Relaxed structures from a DFT study of the W vacancy on Si/W-terminated C11b WSi2(110)

They can include metastable forms and reference structures, such as a clean host or a free molecule. Learned potentials proposed many of the starting structures, and made any amorphous part.

A slab (Si120W59), relaxed in r2SCAN with the first 72 atoms held:
179
Lattice="0.1087 -15.7009 0 13.4892 7.8505 0 0 0 24" pbc="T T F"
W 2.339 -11.776 6.5
Si 0.083 -10.461 6.5
Si 4.597 -10.461 6.5
Si 2.311 -9.165 6.5
Si 6.825 -9.165 6.5
W 0.054 -7.851 6.5
W 4.569 -7.85 6.5
W 9.083 -7.85 6.5
Si 2.313 -6.536 6.5
Si 6.827 -6.536 6.5
Si 11.342 -6.536 6.5
Si 4.54 -5.24 6.5
Si 9.055 -5.24 6.5
Si 13.569 -5.24 6.5
W 2.284 -3.925 6.5
W 6.799 -3.925 6.5
W 11.313 -3.925 6.5
Si 0.028 -2.611 6.5
Si 4.543 -2.611 6.5
Si 9.057 -2.611 6.5
Si 2.256 -1.314 6.5
Si 6.771 -1.314 6.5
Si 11.285 -1.314 6.5
W 0 0 6.5
W 4.514 0 6.5
W 9.029 0 6.5
Si 2.258 1.314 6.5
Si 6.773 1.314 6.5
Si 11.287 1.314 6.5
Si 4.486 2.611 6.5
Si 9.001 2.611 6.5
Si 13.515 2.611 6.5
W 6.745 3.925 6.5
W 11.259 3.925 6.5
Si 9.003 5.24 6.5
Si 11.231 6.536 6.5
Si 1.225 -12.424 8.771
Si 3.453 -11.127 8.771
W 1.197 -9.813 8.771
W 5.711 -9.813 8.771
Si 3.455 -8.499 8.771
Si 7.969 -8.499 8.771
Si 1.168 -7.202 8.771
Si 5.683 -7.202 8.771
Si 10.197 -7.202 8.771
W 3.427 -5.888 8.771
W 7.941 -5.888 8.771
W 12.456 -5.888 8.771
Si 1.17 -4.574 8.771
Si 5.685 -4.574 8.771
Si 10.199 -4.574 8.771
Si 3.398 -3.277 8.771
Si 7.913 -3.277 8.771
Si 12.427 -3.277 8.771
W 1.142 -1.963 8.771
W 5.657 -1.963 8.771
W 10.171 -1.963 8.771
Si 3.401 -0.648 8.771
Si 7.915 -0.648 8.771
Si 12.43 -0.648 8.771
Si 1.114 0.648 8.771
Si 5.628 0.648 8.771
Si 10.143 0.648 8.771
W 3.372 1.963 8.771
W 7.887 1.963 8.771
W 12.401 1.963 8.771
Si 5.631 3.277 8.771
Si 10.145 3.277 8.771
Si 7.859 4.574 8.771
Si 12.373 4.574 8.771
W 10.117 5.888 8.771
Si 12.375 7.202 8.771
W 2.334 -11.784 11.029
Si 0.076 -10.461 11.04
Si 4.588 -10.468 11.043
Si 2.317 -9.163 11.049
Si 6.832 -9.165 11.046
Si 11.333 -9.158 11.039
W 4.571 -7.856 11.032
W 9.087 -7.851 11.037
W 0.053 -7.846 11.033
W 13.588 -7.848 11.028
Si 2.308 -6.554 11.038
Si 6.818 -6.539 11.041
Si 11.333 -6.534 11.045
Si 4.55 -5.231 11.036
Si 9.06 -5.232 11.035
Si 13.57 -5.236 11.043
W 2.274 -3.925 11.029
W 6.799 -3.923 11.017
W 11.315 -3.926 11.033
Si 0.021 -2.622 11.019
Si 9.051 -2.608 11.039
Si 2.272 -1.31 11.024
Si 6.777 -1.308 11.031
Si 11.294 -1.304 11.044
W 4.517 0 11.018
W 9.03 0.011 11.027
Si 2.254 1.311 11.033
Si 6.763 1.311 11.043
Si 4.49 2.611 11.045
Si 9.007 2.618 11.042
W 6.747 3.922 11.03
W 11.263 3.932 11.044
Si 4.534 -2.619 11.054
Si 11.295 1.324 11.069
Si 13.514 2.607 11.055
Si 8.997 5.236 11.053
W 3.478 -5.914 13.242
W 1.15 -1.969 13.208
Si 1.204 -12.423 13.317
Si 3.446 -11.143 13.332
W 1.203 -9.825 13.269
W 5.716 -9.837 13.277
W 10.235 -9.801 13.317
Si 7.972 -8.497 13.341
Si 5.704 -7.233 13.334
Si 10.194 -7.179 13.333
W 7.947 -5.888 13.268
W 12.453 -5.888 13.325
Si 1.246 -4.666 13.253
Si 5.687 -4.602 13.307
Si 10.18 -4.55 13.315
Si 7.907 -3.27 13.323
Si 12.42 -3.243 13.318
W 5.662 -1.967 13.272
W 10.158 -1.939 13.27
Si 3.372 -0.676 13.306
Si 7.9 -0.647 13.31
Si 1.131 0.626 13.273
Si 5.612 0.638 13.333
Si 10.143 0.653 13.307
W 3.344 1.945 13.289
W 7.878 1.964 13.288
W 12.419 1.964 13.339
Si 5.613 3.262 13.327
Si 10.138 3.274 13.343
Si 7.861 4.575 13.341
Si 12.352 4.623 13.323
Si 12.366 7.19 13.284
Si 3.451 -8.518 13.356
Si 1.198 -7.226 13.377
Si 3.422 -3.294 13.388
Si 12.437 -0.633 13.362
W 0.469 -3.595 15.306
W 6.832 -11.782 15.447
Si 13.422 -7.568 15.368
Si 1.979 -5.72 15.438
W 6.754 -3.954 15.438
W 11.258 -3.831 15.436
W 4.432 -0.059 15.442
W 8.996 0.014 15.44
W 2.285 -11.835 15.459
W 4.599 -7.937 15.474
W 0.111 -7.843 15.521
W 9.121 -7.82 15.473
Si 2.406 -1.935 15.53
W 11.303 3.947 15.494
Si 4.576 -10.515 15.607
Si 0.098 -10.374 15.617
Si 6.803 -9.183 15.592
Si 6.854 -6.543 15.606
Si 4.529 -5.437 15.618
Si 8.975 -5.193 15.623
Si 13.434 -5.011 15.649
Si 4.666 -2.609 15.591
Si 9.03 -2.562 15.616
Si 6.731 -1.311 15.618
Si 11.244 -1.276 15.618
Si 2.312 1.298 15.643
Si 6.752 1.312 15.621
Si 11.21 1.272 15.595
Si 4.459 2.565 15.618
Si 8.94 2.592 15.64
Si 9.11 -10.446 15.666
Si 2.328 -9.232 15.652
Si 11.198 -6.311 15.651
Si 11.182 6.449 15.704
Si 13.108 2.272 16.531

A slab (Si120W59), relaxed in r2SCAN with the first 72 atoms held:
179
Lattice="0.1087 -15.7009 0 13.4892 7.8505 0 0 0 24" pbc="T T F"
W 2.339 -11.776 6.5
Si 0.083 -10.461 6.5
Si 4.597 -10.461 6.5
Si 2.311 -9.165 6.5
Si 6.825 -9.165 6.5
W 0.054 -7.851 6.5
W 4.569 -7.85 6.5
W 9.083 -7.85 6.5
Si 2.313 -6.536 6.5
Si 6.827 -6.536 6.5
Si 11.342 -6.536 6.5
Si 4.54 -5.24 6.5
Si 9.055 -5.24 6.5
Si 13.569 -5.24 6.5
W 2.284 -3.925 6.5
W 6.799 -3.925 6.5
W 11.313 -3.925 6.5
Si 0.028 -2.611 6.5
Si 4.543 -2.611 6.5
Si 9.057 -2.611 6.5
Si 2.256 -1.314 6.5
Si 6.771 -1.314 6.5
Si 11.285 -1.314 6.5
W 0 0 6.5
W 4.514 0 6.5
W 9.029 0 6.5
Si 2.258 1.314 6.5
Si 6.773 1.314 6.5
Si 11.287 1.314 6.5
Si 4.486 2.611 6.5
Si 9.001 2.611 6.5
Si 13.515 2.611 6.5
W 6.745 3.925 6.5
W 11.259 3.925 6.5
Si 9.003 5.24 6.5
Si 11.231 6.536 6.5
Si 1.225 -12.424 8.771
Si 3.453 -11.127 8.771
W 1.197 -9.813 8.771
W 5.711 -9.813 8.771
Si 3.455 -8.499 8.771
Si 7.969 -8.499 8.771
Si 1.168 -7.202 8.771
Si 5.683 -7.202 8.771
Si 10.197 -7.202 8.771
W 3.427 -5.888 8.771
W 7.941 -5.888 8.771
W 12.456 -5.888 8.771
Si 1.17 -4.574 8.771
Si 5.685 -4.574 8.771
Si 10.199 -4.574 8.771
Si 3.398 -3.277 8.771
Si 7.913 -3.277 8.771
Si 12.427 -3.277 8.771
W 1.142 -1.963 8.771
W 5.657 -1.963 8.771
W 10.171 -1.963 8.771
Si 3.401 -0.648 8.771
Si 7.915 -0.648 8.771
Si 12.43 -0.648 8.771
Si 1.114 0.648 8.771
Si 5.628 0.648 8.771
Si 10.143 0.648 8.771
W 3.372 1.963 8.771
W 7.887 1.963 8.771
W 12.401 1.963 8.771
Si 5.631 3.277 8.771
Si 10.145 3.277 8.771
Si 7.859 4.574 8.771
Si 12.373 4.574 8.771
W 10.117 5.888 8.771
Si 12.375 7.202 8.771
Si 2.363 -14.384 11.038
Si 4.603 -13.081 11.048
W 2.334 -11.782 11.031
Si 0.073 -10.466 11.035
Si 4.591 -10.465 11.042
Si 2.318 -9.161 11.028
Si 6.842 -9.157 11.049
W 4.575 -7.854 11.015
Si 2.311 -6.55 11.02
Si 6.824 -6.535 11.04
Si 0.037 -5.245 11.003
Si 4.555 -5.238 11.029
Si 9.059 -5.233 11.046
W 2.289 -3.928 11.005
W 6.793 -3.916 11.018
W 11.313 -3.929 11.037
Si 0.021 -2.622 11.023
Si 4.537 -2.614 11.039
Si 9.044 -2.61 11.037
Si 2.272 -1.315 11.003
Si 6.769 -1.306 11.041
Si 11.282 -1.309 11.036
W 4.508 0.008 11.029
W 9.015 0.011 11.023
W 13.537 -0.001 11.016
Si 11.263 1.303 11.015
W 6.754 3.931 11.046
W 11.263 3.928 11.036
W 9.1 -7.855 11.07
Si 11.331 -6.535 11.079
Si 13.566 -5.238 11.058
Si 6.761 1.317 11.053
Si 8.998 2.623 11.051
Si 9.019 5.243 11.101
Si 11.236 6.534 11.085
W 13.479 7.84 11.062
W 3.437 -5.903 13.241
Si 1.193 -4.65 13.247
W 1.156 -2.003 13.225
W 12.397 1.913 13.21
Si 1.248 -15.036 13.274
W 3.469 -13.736 13.292
Si 1.206 -12.402 13.342
Si 5.726 -12.414 13.337
Si 3.452 -11.12 13.325
W 1.201 -9.806 13.252
W 5.705 -9.806 13.276
Si 3.453 -8.506 13.303
Si 1.186 -7.213 13.304
Si 5.691 -7.193 13.312
W 7.923 -5.855 13.266
Si 5.667 -4.572 13.312
Si 10.173 -4.546 13.333
Si 3.39 -3.301 13.332
Si 7.893 -3.251 13.322
Si 12.417 -3.243 13.318
W 5.631 -1.954 13.284
W 10.149 -1.937 13.263
Si 3.371 -0.675 13.307
Si 12.429 -0.66 13.323
Si 7.895 -0.634 13.331
Si 5.606 0.652 13.345
Si 10.146 0.654 13.309
W 7.884 1.976 13.312
Si 10.144 3.261 13.344
Si 12.43 4.452 13.26
Si 7.971 -11.091 13.374
Si 7.966 -8.475 13.369
Si 12.438 -8.442 13.397
Si 10.196 -7.181 13.433
W 12.462 -5.87 13.36
W 10.15 5.879 13.4
W 13.11 5.704 15.294
W 0.084 -7.792 15.438
W 4.553 -7.84 15.425
W 2.132 -3.997 15.422
W 6.738 -3.884 15.442
W 11.27 -3.821 15.45
W 9.035 0.058 15.449
Si 13.201 2.966 15.412
W 2.305 -11.755 15.458
W 6.848 -11.746 15.471
W 8.999 -7.698 15.529
Si 13.493 -7.431 15.487
W 4.402 -0.041 15.452
Si 2.397 -14.309 15.625
Si 4.56 -13.082 15.635
Si 4.598 -10.436 15.621
Si 0.091 -10.324 15.587
Si 2.303 -9.156 15.598
Si 6.733 -9.112 15.624
Si 2.347 -6.557 15.599
Si 6.798 -6.473 15.586
Si 4.435 -5.235 15.595
Si 8.969 -5.115 15.613
Si 4.499 -2.637 15.608
Si 9.02 -2.535 15.599
Si 2.216 -1.518 15.647
Si 6.695 -1.301 15.624
Si 11.237 -1.293 15.618
Si 11.37 1.184 15.612
Si 6.726 1.312 15.633
Si 10.862 4.347 15.575
Si 13.461 -4.953 15.743
Si 8.865 2.595 15.684
Si 8.933 -10.166 15.836
Si 11.17 -6.33 15.775

A slab (Si120W59), relaxed in r2SCAN with the first 72 atoms held:
179
Lattice="0.1087 -15.7009 0 13.4892 7.8505 0 0 0 24" pbc="T T F"
W 2.339 -11.776 6.5
Si 0.083 -10.461 6.5
Si 4.597 -10.461 6.5
Si 2.311 -9.165 6.5
Si 6.825 -9.165 6.5
W 0.054 -7.851 6.5
W 4.569 -7.85 6.5
W 9.083 -7.85 6.5
Si 2.313 -6.536 6.5
Si 6.827 -6.536 6.5
Si 11.342 -6.536 6.5
Si 4.54 -5.24 6.5
Si 9.055 -5.24 6.5
Si 13.569 -5.24 6.5
W 2.284 -3.925 6.5
W 6.799 -3.925 6.5
W 11.313 -3.925 6.5
Si 0.028 -2.611 6.5
Si 4.543 -2.611 6.5
Si 9.057 -2.611 6.5
Si 2.256 -1.314 6.5
Si 6.771 -1.314 6.5
Si 11.285 -1.314 6.5
W 0 0 6.5
W 4.514 0 6.5
W 9.029 0 6.5
Si 2.258 1.314 6.5
Si 6.773 1.314 6.5
Si 11.287 1.314 6.5
Si 4.486 2.611 6.5
Si 9.001 2.611 6.5
Si 13.515 2.611 6.5
W 6.745 3.925 6.5
W 11.259 3.925 6.5
Si 9.003 5.24 6.5
Si 11.231 6.536 6.5
Si 1.225 -12.424 8.771
Si 3.453 -11.127 8.771
W 1.197 -9.813 8.771
W 5.711 -9.813 8.771
Si 3.455 -8.499 8.771
Si 7.969 -8.499 8.771
Si 1.168 -7.202 8.771
Si 5.683 -7.202 8.771
Si 10.197 -7.202 8.771
W 3.427 -5.888 8.771
W 7.941 -5.888 8.771
W 12.456 -5.888 8.771
Si 1.17 -4.574 8.771
Si 5.685 -4.574 8.771
Si 10.199 -4.574 8.771
Si 3.398 -3.277 8.771
Si 7.913 -3.277 8.771
Si 12.427 -3.277 8.771
W 1.142 -1.963 8.771
W 5.657 -1.963 8.771
W 10.171 -1.963 8.771
Si 3.401 -0.648 8.771
Si 7.915 -0.648 8.771
Si 12.43 -0.648 8.771
Si 1.114 0.648 8.771
Si 5.628 0.648 8.771
Si 10.143 0.648 8.771
W 3.372 1.963 8.771
W 7.887 1.963 8.771
W 12.401 1.963 8.771
Si 5.631 3.277 8.771
Si 10.145 3.277 8.771
Si 7.859 4.574 8.771
Si 12.373 4.574 8.771
W 10.117 5.888 8.771
Si 12.375 7.202 8.771
W 2.336 -11.784 11.026
Si 0.075 -10.463 11.036
Si 4.591 -10.468 11.041
Si 2.316 -9.164 11.039
Si 6.831 -9.166 11.044
Si 11.331 -9.156 11.027
W 0.053 -7.844 11.038
W 4.568 -7.85 11.034
W 9.086 -7.85 11.032
W 13.588 -7.842 11.021
Si 2.307 -6.541 11.046
Si 6.818 -6.539 11.035
Si 11.332 -6.533 11.04
Si 4.541 -5.231 11.043
Si 9.059 -5.233 11.034
Si 13.572 -5.234 11.041
W 6.796 -3.924 11.021
W 11.315 -3.928 11.033
Si 0.021 -2.625 11.012
Si 9.049 -2.609 11.042
Si 2.279 -1.306 11.013
Si 6.776 -1.311 11.036
Si 11.291 -1.305 11.043
W 4.522 0.002 11.016
W 9.029 0.007 11.029
Si 2.258 1.314 11.029
Si 6.766 1.31 11.044
Si 4.493 2.612 11.042
Si 9.006 2.615 11.042
W 6.749 3.921 11.029
W 11.262 3.929 11.04
Si 8.996 5.236 11.05
Si 0.036 -5.232 11.09
W 2.274 -3.927 11.051
Si 4.53 -2.619 11.057
Si 11.292 1.321 11.07
W 1.15 -1.936 13.184
Si 1.206 -12.423 13.318
Si 3.45 -11.15 13.328
W 1.204 -9.834 13.26
W 5.725 -9.844 13.271
W 10.233 -9.793 13.307
Si 3.463 -8.54 13.328
Si 7.972 -8.497 13.336
Si 12.464 -8.5 13.255
Si 1.176 -7.22 13.331
Si 5.71 -7.237 13.325
Si 10.194 -7.18 13.326
W 3.455 -5.919 13.301
W 7.946 -5.892 13.262
W 12.46 -5.898 13.325
Si 5.692 -4.594 13.296
Si 10.182 -4.553 13.31
Si 7.907 -3.272 13.328
Si 12.417 -3.253 13.311
W 5.654 -1.976 13.286
W 10.155 -1.942 13.275
Si 3.38 -0.666 13.3
Si 7.901 -0.648 13.317
Si 12.428 -0.645 13.345
Si 1.138 0.639 13.259
Si 5.616 0.64 13.332
Si 10.145 0.653 13.32
W 3.35 1.95 13.285
W 7.88 1.962 13.291
W 12.415 1.956 13.349
Si 5.619 3.26 13.324
Si 10.14 3.272 13.341
Si 7.864 4.573 13.338
Si 12.335 4.637 13.277
Si 1.258 -4.666 13.43
Si 3.401 -3.289 13.403
W 0.382 -3.323 15.289
Si 13.451 -7.617 15.363
W 6.763 -3.96 15.446
W 11.264 -3.849 15.431
W 4.444 -0.043 15.444
W 9.002 0.011 15.448
W 6.733 3.908 15.446
W 2.293 -11.838 15.457
W 0.113 -7.899 15.477
W 4.614 -7.932 15.46
W 9.128 -7.815 15.466
Si 4.66 -5.431 15.547
W 11.294 3.994 15.459
Si 4.612 -10.509 15.604
Si 0.077 -10.422 15.607
Si 2.314 -9.268 15.627
Si 6.84 -9.216 15.606
Si 2.413 -6.781 15.568
Si 6.883 -6.567 15.613
Si 8.991 -5.192 15.611
Si 4.648 -2.594 15.62
Si 9.044 -2.567 15.629
Si 2.407 -1.792 15.556
Si 6.736 -1.308 15.621
Si 11.245 -1.298 15.636
Si 2.322 1.302 15.637
Si 6.762 1.311 15.629
Si 11.21 1.309 15.627
Si 4.467 2.568 15.62
Si 9.115 -10.442 15.668
Si 11.204 -6.327 15.657
Si 13.441 -5.044 15.662
Si 8.934 2.589 15.66
Si 11.183 6.464 15.715
Si 13.287 2.33 16.112

A slab (Si120W59), relaxed in r2SCAN with the first 72 atoms held:
179
Lattice="0.1087 -15.7009 0 13.4892 7.8505 0 0 0 24" pbc="T T F"
W 2.339 -11.776 6.5
Si 0.083 -10.461 6.5
Si 4.597 -10.461 6.5
Si 2.311 -9.165 6.5
Si 6.825 -9.165 6.5
W 0.054 -7.851 6.5
W 4.569 -7.85 6.5
W 9.083 -7.85 6.5
Si 2.313 -6.536 6.5
Si 6.827 -6.536 6.5
Si 11.342 -6.536 6.5
Si 4.54 -5.24 6.5
Si 9.055 -5.24 6.5
Si 13.569 -5.24 6.5
W 2.284 -3.925 6.5
W 6.799 -3.925 6.5
W 11.313 -3.925 6.5
Si 0.028 -2.611 6.5
Si 4.543 -2.611 6.5
Si 9.057 -2.611 6.5
Si 2.256 -1.314 6.5
Si 6.771 -1.314 6.5
Si 11.285 -1.314 6.5
W 0 0 6.5
W 4.514 0 6.5
W 9.029 0 6.5
Si 2.258 1.314 6.5
Si 6.773 1.314 6.5
Si 11.287 1.314 6.5
Si 4.486 2.611 6.5
Si 9.001 2.611 6.5
Si 13.515 2.611 6.5
W 6.745 3.925 6.5
W 11.259 3.925 6.5
Si 9.003 5.24 6.5
Si 11.231 6.536 6.5
Si 1.225 -12.424 8.771
Si 3.453 -11.127 8.771
W 1.197 -9.813 8.771
W 5.711 -9.813 8.771
Si 3.455 -8.499 8.771
Si 7.969 -8.499 8.771
Si 1.168 -7.202 8.771
Si 5.683 -7.202 8.771
Si 10.197 -7.202 8.771
W 3.427 -5.888 8.771
W 7.941 -5.888 8.771
W 12.456 -5.888 8.771
Si 1.17 -4.574 8.771
Si 5.685 -4.574 8.771
Si 10.199 -4.574 8.771
Si 3.398 -3.277 8.771
Si 7.913 -3.277 8.771
Si 12.427 -3.277 8.771
W 1.142 -1.963 8.771
W 5.657 -1.963 8.771
W 10.171 -1.963 8.771
Si 3.401 -0.648 8.771
Si 7.915 -0.648 8.771
Si 12.43 -0.648 8.771
Si 1.114 0.648 8.771
Si 5.628 0.648 8.771
Si 10.143 0.648 8.771
W 3.372 1.963 8.771
W 7.887 1.963 8.771
W 12.401 1.963 8.771
Si 5.631 3.277 8.771
Si 10.145 3.277 8.771
Si 7.859 4.574 8.771
Si 12.373 4.574 8.771
W 10.117 5.888 8.771
Si 12.375 7.202 8.771
Si 0.093 -13.095 11.048
Si 4.599 -13.082 11.009
W 2.343 -11.78 11.033
Si 0.08 -10.472 11.045
Si 4.594 -10.46 11.035
Si 2.316 -9.163 11.042
Si 6.837 -9.158 11.036
W 0.053 -7.855 11.024
W 4.572 -7.854 11.02
W 9.091 -7.856 11.024
Si 2.305 -6.542 11.037
Si 6.819 -6.537 11.033
Si 11.343 -6.548 11.04
Si 4.542 -5.235 11.035
Si 9.06 -5.237 11.032
W 2.279 -3.916 11.037
W 6.792 -3.914 11.029
W 11.318 -3.935 11.035
Si 4.528 -2.609 11.04
Si 9.049 -2.612 11.037
Si 6.772 -1.302 11.037
Si 11.29 -1.315 11.038
W 0.004 -0.001 11.025
W 4.508 0.007 11.034
W 9.02 0.009 11.028
Si 11.279 1.305 11.039
Si 9.003 2.613 11.047
Si 13.52 2.613 11.036
W 6.752 3.925 11.032
W 11.258 3.926 11.034
Si 9.008 5.239 11.038
Si 0.023 -2.606 11.053
Si 2.258 -1.294 11.062
Si 2.243 1.297 11.06
Si 6.761 1.312 11.055
Si 11.253 6.543 11.071
W 3.48 -13.697 13.266
Si 5.746 -12.394 13.304
Si 3.467 -11.104 13.317
Si 7.989 -11.109 13.308
W 1.2 -9.821 13.286
W 5.725 -9.799 13.273
Si 3.45 -8.504 13.326
Si 7.976 -8.491 13.326
Si 1.173 -7.217 13.322
Si 5.686 -7.203 13.313
Si 10.198 -7.201 13.301
W 3.431 -5.91 13.262
W 7.939 -5.897 13.254
W 12.454 -5.899 13.296
Si 1.178 -4.607 13.323
Si 5.68 -4.594 13.314
Si 10.181 -4.565 13.313
Si 3.412 -3.294 13.325
Si 7.915 -3.287 13.319
Si 12.418 -3.26 13.332
W 1.144 -1.962 13.31
W 5.656 -1.965 13.281
W 10.155 -1.952 13.262
Si 12.42 -0.655 13.316
Si 7.898 -0.646 13.318
Si 5.592 0.64 13.325
Si 10.132 0.641 13.335
W 12.396 1.946 13.271
W 7.861 1.958 13.324
Si 10.146 3.265 13.323
Si 12.382 4.559 13.307
W 10.141 5.892 13.313
Si 1.206 -15.057 13.432
Si 1.211 -12.435 13.352
Si 3.416 -0.688 13.383
Si 12.424 7.228 13.41
W 6.884 -11.709 15.445
W 0.056 -7.882 15.443
W 4.574 -7.858 15.444
W 2.301 -3.974 15.447
W 6.785 -3.955 15.441
W 2.356 -11.847 15.483
W 9.098 -7.819 15.461
Si 11.182 -6.386 15.539
W 11.26 -3.882 15.451
Si 0.06 -2.724 15.547
W 8.984 -0.018 15.475
W 3.243 0.744 15.521
W 11.287 3.876 15.452
Si 4.706 -12.918 15.605
Si 0.124 -10.462 15.634
Si 4.623 -10.414 15.615
Si 2.293 -9.233 15.633
Si 6.808 -9.145 15.611
Si 2.337 -6.571 15.607
Si 6.845 -6.544 15.594
Si 4.511 -5.275 15.611
Si 8.983 -5.229 15.594
Si 13.392 -5.148 15.633
Si 4.577 -2.651 15.61
Si 9.054 -2.593 15.609
Si 6.795 -1.449 15.559
Si 11.241 -1.307 15.601
Si 11.329 1.291 15.603
Si 13.521 2.546 15.607
Si 9.047 2.644 15.649
Si 11.186 6.457 15.642
Si 9.175 -10.422 15.667
Si 2.191 -1.492 15.762
Si 6.98 1.513 15.792
Si 1.595 -13.904 16.8

A slab (Si120W59), relaxed in r2SCAN with the first 72 atoms held:
179
Lattice="0.1087 -15.7009 0 13.4892 7.8505 0 0 0 24" pbc="T T F"
W 2.339 -11.776 6.5
Si 0.083 -10.461 6.5
Si 4.597 -10.461 6.5
Si 2.311 -9.165 6.5
Si 6.825 -9.165 6.5
W 0.054 -7.851 6.5
W 4.569 -7.85 6.5
W 9.083 -7.85 6.5
Si 2.313 -6.536 6.5
Si 6.827 -6.536 6.5
Si 11.342 -6.536 6.5
Si 4.54 -5.24 6.5
Si 9.055 -5.24 6.5
Si 13.569 -5.24 6.5
W 2.284 -3.925 6.5
W 6.799 -3.925 6.5
W 11.313 -3.925 6.5
Si 0.028 -2.611 6.5
Si 4.543 -2.611 6.5
Si 9.057 -2.611 6.5
Si 2.256 -1.314 6.5
Si 6.771 -1.314 6.5
Si 11.285 -1.314 6.5
W 0 0 6.5
W 4.514 0 6.5
W 9.029 0 6.5
Si 2.258 1.314 6.5
Si 6.773 1.314 6.5
Si 11.287 1.314 6.5
Si 4.486 2.611 6.5
Si 9.001 2.611 6.5
Si 13.515 2.611 6.5
W 6.745 3.925 6.5
W 11.259 3.925 6.5
Si 9.003 5.24 6.5
Si 11.231 6.536 6.5
Si 1.225 -12.424 8.771
Si 3.453 -11.127 8.771
W 1.197 -9.813 8.771
W 5.711 -9.813 8.771
Si 3.455 -8.499 8.771
Si 7.969 -8.499 8.771
Si 1.168 -7.202 8.771
Si 5.683 -7.202 8.771
Si 10.197 -7.202 8.771
W 3.427 -5.888 8.771
W 7.941 -5.888 8.771
W 12.456 -5.888 8.771
Si 1.17 -4.574 8.771
Si 5.685 -4.574 8.771
Si 10.199 -4.574 8.771
Si 3.398 -3.277 8.771
Si 7.913 -3.277 8.771
Si 12.427 -3.277 8.771
W 1.142 -1.963 8.771
W 5.657 -1.963 8.771
W 10.171 -1.963 8.771
Si 3.401 -0.648 8.771
Si 7.915 -0.648 8.771
Si 12.43 -0.648 8.771
Si 1.114 0.648 8.771
Si 5.628 0.648 8.771
Si 10.143 0.648 8.771
W 3.372 1.963 8.771
W 7.887 1.963 8.771
W 12.401 1.963 8.771
Si 5.631 3.277 8.771
Si 10.145 3.277 8.771
Si 7.859 4.574 8.771
Si 12.373 4.574 8.771
W 10.117 5.888 8.771
Si 12.375 7.202 8.771
Si 0.093 -13.096 11.04
W 2.342 -11.778 11.029
Si 0.077 -10.467 11.039
Si 4.591 -10.466 11.042
Si 2.317 -9.159 11.04
Si 6.832 -9.162 11.042
W 0.054 -7.85 11.024
W 4.57 -7.852 11.026
W 9.083 -7.855 11.029
Si 11.341 -6.55 11.04
Si 2.305 -6.536 11.041
Si 6.819 -6.539 11.04
Si 4.544 -5.233 11.041
Si 9.062 -5.238 11.039
W 2.279 -3.916 11.034
W 6.799 -3.925 11.024
W 11.319 -3.935 11.034
Si 4.535 -2.613 11.039
Si 9.054 -2.618 11.041
Si 2.257 -1.3 11.04
Si 6.779 -1.311 11.04
Si 11.293 -1.314 11.041
W 0 0 11.016
W 4.514 0.004 11.029
W 9.028 0.002 11.026
Si 6.766 1.311 11.042
Si 11.28 1.309 11.04
Si 4.49 2.613 11.044
Si 9.006 2.615 11.042
Si 13.521 2.616 11.039
W 6.745 3.925 11.035
W 11.255 3.927 11.029
Si 8.999 5.237 11.043
Si 13.504 5.246 11.04
Si 2.242 1.305 11.069
Si 11.247 6.545 11.069
Si 1.227 -12.414 13.302
Si 3.456 -11.12 13.331
W 1.198 -9.809 13.272
W 5.712 -9.815 13.285
Si 3.453 -8.496 13.324
Si 7.961 -8.498 13.331
Si 1.17 -7.201 13.323
Si 5.681 -7.199 13.324
Si 10.188 -7.2 13.302
W 3.427 -5.889 13.274
W 7.937 -5.887 13.272
W 12.461 -5.897 13.282
Si 1.171 -4.58 13.332
Si 5.683 -4.575 13.323
Si 10.194 -4.57 13.332
Si 3.404 -3.28 13.332
Si 7.915 -3.276 13.323
Si 12.427 -3.27 13.332
W 1.137 -1.953 13.282
W 5.661 -1.964 13.272
W 10.171 -1.962 13.274
Si 3.41 -0.651 13.302
Si 7.917 -0.652 13.324
Si 12.428 -0.649 13.323
Si 5.637 0.648 13.331
Si 10.145 0.645 13.324
W 3.357 1.954 13.308
W 7.885 1.965 13.285
W 12.4 1.959 13.272
Si 5.627 3.275 13.335
Si 10.141 3.269 13.331
Si 7.862 4.576 13.335
Si 12.37 4.564 13.303
W 10.132 5.897 13.308
Si 1.085 0.632 13.41
Si 12.404 7.219 13.413
W 2.336 -11.755 15.457
W 0.054 -7.851 15.451
W 4.561 -7.838 15.454
W 9.068 -7.838 15.457
Si 11.238 -6.471 15.524
Si 13.565 -5.119 15.523
W 2.271 -3.901 15.472
W 6.799 -3.925 15.451
W 11.328 -3.949 15.473
Si 0.034 -2.734 15.525
Si 2.36 -1.379 15.524
W 4.531 -0.013 15.458
W 9.036 -0.013 15.454
W 6.744 3.925 15.46
W 11.262 3.905 15.458
Si 0.117 -10.425 15.626
Si 4.627 -10.425 15.631
Si 2.293 -9.17 15.612
Si 6.779 -9.173 15.631
Si 2.337 -6.517 15.613
Si 6.841 -6.524 15.612
Si 4.512 -5.251 15.613
Si 9.006 -5.251 15.627
Si 4.592 -2.599 15.626
Si 9.086 -2.599 15.613
Si 6.757 -1.327 15.612
Si 11.261 -1.333 15.613
Si 6.819 1.323 15.631
Si 11.305 1.32 15.612
Si 2.319 1.35 15.615
Si 8.971 2.575 15.631
Si 13.481 2.574 15.626
Si 11.171 6.502 15.614
Si 4.458 2.595 15.653
Si 9.032 5.256 15.653
